Formula; Symmetry; Theory; Result; expt.
NaAlTe2; I-42d; HSE06; calculated band gap 3.09 eV; -
DyPtGa; Pnma; r2SCAN; heat of formation -1.22 eV atom⁻¹; -
rock-salt rubidium chloride; -; r2SCAN+rVV10; "density 2.86 g/cm³; decomposition energy (negative if stable) -352 meV per atom; atomisation energy per atom 3.35 eV atom⁻¹"; density = 2.8 g/cm³ (halite type), cohesive energy = 151.6 kcal/mol
BaCaCl8; P2/m; HSE06; calculated band gap 3.71 eV; -
BaSrTi2O6; Pmm2; evGW0; calculated band gap 4.32 eV; Ba0.5Sr0.5TiO3 (alloy, Pm-3m): optical gap = 3.2 eV (film, spin-coated at 8000 rpm on Si(100), annealed 850 C, reflectance Tauc plot)
Re3Se4Cl; P-1; r2SCAN+rVV10, averaged at 300 K; avg. m_h* 0.98 m0; -
TaNbO5; Pmn21; PBE+D3; volume per atom 14.0 A^3/atom; -
La3Al2Si2; Immm; r2SCAN; "site magnetic moment (max.) 0.19 Bohr magnetons; μ_0M_s 0.00 T; absolute spin polarisation at the Fermi level 0.0 %; energy of the lowest non-ferromagnetic order relative to the ferromagnetic state -5 meV per magnetic atom"; -